First-principles data

1. W(110), with half a layer of O in threefold hollows (2×1), bis(ethylcyclopentadienyl)ruthenium adsorbed, 1.13 nm² cell, gas at 10 Pa: transition-state theory on rev-vdW-DF2//r²SCAN+rVV10 (remark: not checked against measurements) log10 of the equilibrium fractional coverage by the intact molecule at 250 °C, ignoring reactions -5.8
2. amorphous Al2O3 with 7.2 OH/nm², reaction MoF6 → MoF5* + F* at a full inhibitor layer of butylphosphonic acid (bound by BuPO3H2 + OH* → PC4H10O3* + H2O; 5.4 per nm²), 1.11 nm² cell, gas at 10 Pa: transition-state theory on rev-vdW-DF2//r²SCAN+rVV10 (remark: not checked against measurements; from a constrained structure, not a true saddle; one patch of a glass that a learned potential made; the reference layer relaxed to a lower form; the slab has a lower form; with estimated vibrations) log10(k/s⁻¹) from the adsorbed state at 400 °C -34.2
3. OH-covered m-HfO2(-111) (terminal hydroxyls: 2.3 nm⁻², bridging hydroxyls: 2.3 nm⁻²), reaction Ru(tmm)(CO)3 → Ru(tmm)(CO)2* + CO (Ru(tmm)(CO)3 = tricarbonyl(trimethylenemethane)ruthenium), 1.31 nm² cell, gas at 10 Pa: transition-state theory on ωB97M-V//r²SCAN+rVV10 (remark: r2SCAN+rVV10 missed its lab check on sticking probabilities) log10 of net reaction events per site per second at 150 °C, disregarding competing reactions -8.4, log10 of net reaction events per site per second at 250 °C, disregarding competing reactions -7.0, log10 of net reaction events per site per second at 350 °C, disregarding competing reactions -6.0, log10 of net reaction events per site per second at 450 °C, disregarding competing reactions -5.2
4. clean TiN(100), reaction [C2H5S2]* + Ru(tmm)(CO)3 → [C2H5S2]Ru(tmm)(CO)2* + CO (Ru(tmm)(CO)3 = tricarbonyl(trimethylenemethane)ruthenium) at a full inhibitor layer of 1,2-ethanedithiol (bound by ethanedithiol → C2H5S2* + ½ H2; 3.4 per nm²), less one molecule per cell,, 1.78 nm² cell, gas at 10 Pa: transition-state theory on r²SCAN+rVV10 (remark: not checked against measurements; a higher saddle may lie on the way; an unconfirmed saddle; the reference layer relaxed to a lower form; with estimated vibrations) kB T² d ln k/dT for the reaction from the adsorbed state at 250 °C 1.77 eV, log₁₀ of the Arrhenius prefactor for the surface reaction starting from the adsorbed state, in s⁻¹, at 250 °C 13.1, log10(k/s⁻¹) from the adsorbed state at 250 °C -4.0, log10 of the reaction probability at 250 °C -14.6